First-principles data

crystal; space group; theory; result
barium iron niobium oxide Ba2FeNbO6; Fm-3m, No. 225; DFT (PBEsol); "G_H 58.98 GPa; isotropic Young's modulus in the Voigt–Reuss–Hill (VRH) scheme 156.4 GPa; highest spin moment of any atom 3.897 μB; energy relative to the P4/mmm phase -3.99 meV atom⁻¹; Hill-averaged Poisson ratio 0.326; aggregate compressional wave velocity V_P 5.889 km/s"
ordered Ta0.5Nb0.5N; Imm2, No. 44; DFT-LDA; "G_H 268.4 GPa; isotropic Young's modulus in the Voigt–Reuss–Hill (VRH) scheme 647.2 GPa; Hill-averaged Poisson ratio 0.206; aggregate compressional wave velocity V_P 7.793 km/s; aggregate shear-wave velocity V_S 4.744 km/s"
ordered In0.5Al0.5N; P3m1, No. 156; MACE-MPA-0 (machine-learned potential); "G_H 66.21 GPa; isotropic Young's modulus in the Voigt–Reuss–Hill (VRH) scheme 172.5 GPa; elastic constant C11 233.0 GPa; elastic constant C12 100.5 GPa; elastic constant C13 85.89 GPa; elastic constant C33 308.6 GPa"
intermetallic Fe3Co3Ni2; Pmmm, No. 47; PET-OMat-S (machine-learned potential); "G_H 65.37 GPa; isotropic Young's modulus in the Voigt–Reuss–Hill (VRH) scheme 173.1 GPa; Hill-averaged Poisson ratio 0.324; aggregate compressional wave velocity V_P 5.408 km/s; aggregate shear-wave velocity V_S 2.761 km/s; Debye temperature derived from elastic moduli 411.9 K"
Cd2AsCl; P3m1, No. 156; AM05; "G_H 7.25 GPa; isotropic Young's modulus in the Voigt–Reuss–Hill (VRH) scheme 20.06 GPa; elastic constant C11 60.74 GPa; elastic constant C12 48.57 GPa; elastic constant C13 15.41 GPa; elastic constant C33 25.21 GPa"
Cr2WAlN4; P3m1; MACE-MPA-0 (machine-learned potential); "G_H 121.8 GPa; isotropic Young's modulus in the Voigt–Reuss–Hill (VRH) scheme 315.2 GPa; elastic constant C11 451.8 GPa; elastic constant C12 167.6 GPa; elastic constant C13 141.1 GPa; elastic constant C33 490.3 GPa"
Li6SiWO8; Pm, No. 6; PET-OMAD-S (machine-learned potential); "G_H 36.95 GPa; isotropic Young's modulus in the Voigt–Reuss–Hill (VRH) scheme 93.05 GPa; Hill-averaged Poisson ratio 0.259; aggregate compressional wave velocity V_P 5.495 km/s; aggregate shear-wave velocity V_S 3.133 km/s; Debye temperature derived from elastic moduli 473.1 K"
ordered Sn0.5Ge0.5Si2N4; Pm, No. 6; SevenNet-0 (machine-learned potential); "G_H 76.00 GPa; isotropic Young's modulus in the Voigt–Reuss–Hill (VRH) scheme 199.3 GPa"